Computed values

- normal Si-O bond close to the Si(001)/SiO₂ interface, 0.5 Å into the Si from interface 1, total charge 0, reaction: Si-O + H2O → Si-OH + H-O: r2SCAN (remark: one path at one site in one model; only H's modes are counted, with one too many at the saddle; not checked against measurements) zero-point correction to the forward barrier (with hydrogen) -0.073 eV, zero-point correction to the forward barrier (with deuterium) -0.052 eV, zero-point correction to the reverse barrier (with hydrogen) -0.068 eV, zero-point correction to the reverse barrier (with deuterium) -0.048 eV, zero-point correction to the reaction energy (with hydrogen) -0.005 eV, zero-point correction to the reaction energy (with deuterium) -0.004 eV
- SiO₂/Si₀.₇₅Ge₀.₂₅(110) interface with the Si₀.₇₅Ge₀.₂₅ strained to Si, Si dangling bond (backed by three Si, a centre of the Pb family) near the interface, 0.9 Å into the Si0.75Ge0.25 from interface 1, total charge 0, reaction: Si-H + H′2 → Si-H′ + HH′: r2SCAN (remark: one path at one site in one model; only H's modes are counted; the same calculation in HSE06 missed its lab check) zero-point correction to the forward barrier (with hydrogen) -0.009 eV, zero-point correction to the forward barrier (with deuterium) -0.006 eV, zero-point correction to the reverse barrier (with hydrogen) -0.022 eV, zero-point correction to the reverse barrier (with deuterium) -0.016 eV, zero-point correction to the reaction energy (with hydrogen) 0.013 eV, zero-point correction to the reaction energy (with deuterium) 0.009 eV
- Ge dangling bond backed by two Si and one Ge near the interface of SiO₂ on relaxed Si₀.₅Ge₀.₅(001), 0.5 Å into the Si0.5Ge0.5 from interface 2, total charge -1, reaction: Ge-H + H in a bond of the channel → bare Ge + H2: r2SCAN (remark: one path at one site in one model; the bonds that change differ from those named; may include a change elsewhere in the stack; only H's modes are counted; the same calculation in HSE06 missed its lab check) zero-point correction to the forward barrier (with hydrogen) -0.122 eV, zero-point correction to the forward barrier (with deuterium) -0.086 eV, zero-point correction to the reverse barrier (with hydrogen) -0.011 eV, zero-point correction to the reverse barrier (with deuterium) -0.008 eV, zero-point correction to the reaction energy (with hydrogen) -0.110 eV, zero-point correction to the reaction energy (with deuterium) -0.078 eV
- V_O near the a-La₂O₃/a-SiO₂ interface, 0.8 Å into the amorphous La2O3 from interface 2, total charge +1, reaction: H in the O vacancy → the vacancy + H on a nearby anion: r2SCAN (remark: one path at one site in one model; only H's modes are counted; not checked against measurements) zero-point correction to the forward barrier (with hydrogen) -0.081 eV, zero-point correction to the forward barrier (with deuterium) -0.057 eV, zero-point correction to the reverse barrier (with hydrogen) -0.155 eV, zero-point correction to the reverse barrier (with deuterium) -0.110 eV, zero-point correction to the reaction energy (with hydrogen) 0.074 eV, zero-point correction to the reaction energy (with deuterium) 0.053 eV
- O vacancy near the interface of SiO₂ on both polar faces of 4H-SiC, 3.5 Å into the amorphous SiO2 from interface 1, the Si face, (0001), of 4H-SiC against SiO2, total charge 0, reaction: Si-Si + HF → Si-F + H-Si: r2SCAN (remark: one path at one site in one model; only one step of a longer route, starting from an intermediate; only H's modes are counted; not checked against measurements) zero-point correction to the forward barrier (with hydrogen) -0.129 eV, zero-point correction to the forward barrier (with deuterium) -0.091 eV, zero-point correction to the reverse barrier (with hydrogen) -0.120 eV, zero-point correction to the reverse barrier (with deuterium) -0.085 eV, zero-point correction to the reaction energy (with hydrogen) -0.008 eV, zero-point correction to the reaction energy (with deuterium) -0.006 eV
- an O vacancy near the interface of Al2O3 on Ge(001), 2.5 Å into the amorphous Al2O3 from interface 1, the upper (001) face of Ge against Al2O3, total charge +1, reaction: H in the O vacancy → the vacancy + H on a nearby anion: r2SCAN (remark: one path at one site in one model; more than one step, with one saddle converged; only H's modes are counted, with one too many at the saddle; not checked against measurements) zero-point correction to the forward barrier (with hydrogen) 0.069 eV, zero-point correction to the forward barrier (with deuterium) 0.049 eV, zero-point correction to the reverse barrier (with hydrogen) -0.041 eV, zero-point correction to the reverse barrier (with deuterium) -0.029 eV, zero-point correction to the reaction energy (with hydrogen) 0.111 eV, zero-point correction to the reaction energy (with deuterium) 0.078 eV